Computed values

DD-r²SCANH with spin-orbit coupling predicts that AgZnGaSe3 (C2221, orthorhombic) has an excess of the least direct gap over the band gap by DD-r2SCANH of 0.00 eV.